Computed values

Compound, Symmetry, System, Functional, Remark, net spin magnetization integrated over the cell [Bohr magnetons], Maximum site-projected spin moment [Bohr magnetons]
zinc-blende boron monophosphide, "F-43m, #216", "Si atom occupying a P lattice site (Si_P), 1 in 27", B3LYP, doubtful, 0.248, 0.018